{"formula": "β-silicon nitride", "case": "vanadium substituting for Si, charge 0, spin 1/2, about Cs symmetry, nucleus: N with 3 Si at 1.73 to 1.74 Å, 4.22 Å from the atom with the most spin, mean of 2 alike", "xc": "HSE06", "isotropic ¹⁴N hyperfine coupling a [MHz]": 0.72, "axial ¹⁴N hyperfine coupling b (A∥ = a + 2b) [MHz]": 0.12, "quadrupole coupling eQVzz/h of ¹⁴N [MHz]": -2.33, "field-gradient asymmetry η": 0.14, "net spin on the atom (in its Voronoi cell) [electrons]": 0.001}
{"formula": "h-boron nitride", "sg": "P6₃/mmc, #194", "case": "complex of O substituting for N and a missing B atom (O_N–V_B), at the measured lattice, charge 0, spin 1, about C2v symmetry, nucleus: N with 3 B at 1.44 to 1.46 Å, 2.37 Å from the atom with the most spin, mean of 2 alike", "xc": "HSE06", "isotropic ¹⁴N hyperfine coupling a [MHz]": 7.18, "axial ¹⁴N hyperfine coupling b (A∥ = a + 2b) [MHz]": 1.42, "quadrupole coupling eQVzz/h of ¹⁴N [MHz]": 0.40, "field-gradient asymmetry η": 0.86, "net spin on the atom (in its Voronoi cell) [electrons]": 0.043, "net s spin on the atom (in its PAW sphere) [electrons]": 0.005}
{"formula": "2H-aluminum nitride", "case": "complex of B substituting for Al and Ge substituting for Al (B_Al–Ge_Al), charge 0, spin 1/2, about C1 symmetry, nucleus: N with 3 Al at 1.85 to 1.89 Å and 1 Ge at 2.03 Å, 2.03 Å from the atom with the most spin", "xc": "DD-PBE0 on HSE06 geometries", "remark": "this charge is never the stable one", "isotropic ¹⁴N hyperfine coupling a [MHz]": 82.1, "axial ¹⁴N hyperfine coupling b (A∥ = a + 2b) [MHz]": 7.81, "quadrupole coupling eQVzz/h of ¹⁴N [MHz]": 1.44, "net spin on the atom (in its Voronoi cell) [electrons]": 0.177}
{"formula": "wurtzite gallium(III) nitride", "sg": "P6₃mc, #186", "case": "complex of Cd substituting for Ga and In substituting for Ga (Cd_Ga–In_Ga), charge 0, spin 1/2, about Cs symmetry, nucleus: N with 3 Ga at 1.94 to 1.95 Å and 1 Cd at 2.25 Å, with the most spin", "xc": "DD-PBE0 on HSE06 geometries", "isotropic ¹⁴N hyperfine coupling a [MHz]": 16.8, "axial ¹⁴N hyperfine coupling b (A∥ = a + 2b) [MHz]": 23.2, "quadrupole coupling eQVzz/h of ¹⁴N [MHz]": 2.96, "net spin on the atom (in its Voronoi cell) [electrons]": 0.472}
{"formula": "Si2N2O", "sg": "Cmc21", "case": "Al on Si's site next to P on Si's site, charge +1, spin 1/2, about C1 symmetry, nucleus: N with 2 Si at 1.76 to 1.77 Å and 1 Al at 1.92 Å, with the most spin", "xc": "PBEsol on HSE06 geometries", "isotropic ¹⁴N hyperfine coupling a [MHz]": 10.2, "axial ¹⁴N hyperfine coupling b (A∥ = a + 2b) [MHz]": 20.8, "quadrupole coupling eQVzz/h of ¹⁴N [MHz]": 1.78, "net spin on the atom (in its Voronoi cell) [electrons]": 0.448}